Computed values

| Crystal | Symmetry | System | Theory | Remark | top zone-centre optical mode [cm⁻¹] |
|---|---|---|---|---|---|
| SrCu₂SiS₄ | I4̄2m | +3.6% (001) biaxial strain | SevenNet-0 (machine-learned potential) | without LO-TO splitting | 451 |